DFT results

Carbon on the silicon site neighboring hafnium on the silicon site in alpha-quartz SiO₂ (charge 0, atom: C with 4 O at 1.36 to 1.41 Å, part of the defect) was studied in r²SCAN, where its Bader charge of C (ground state) equals 2.31 e.